Computed values

| Crystal | Symmetry | Theory | Result |
|---|---|---|---|
| CoPd6Cu | C2/m | r²SCAN | cell volume per atom 14.2 A^3/atom |
| CrRh7 | Fm-3m | r²SCAN | mean Cr Bader volume 9.6 Å^3; mean Rh Bader volume 14.2 Å^3 |